Calculated properties

MoTa3 in Immm, orthorhombic
functional: Eliashberg theory (on r2SCAN's linear response, with PBEsol's spin-orbit correction)
clean-limit coherence length (r2SCAN, with any SOC correction): 319 nm
product λ⟨ω²⟩ of EPC constant and mean square phonon frequency in r2SCAN, with any SOC correction: 159 meV²
α²F-weighted log-average phonon energy from r2SCAN, including any correction for SOC: 14.9 meV

zinc-blende AlP
functional: full matrix elements in PBEsol, on HSE06's bands
hole mobility calculated with full matrix elements: 100 cm2/V·s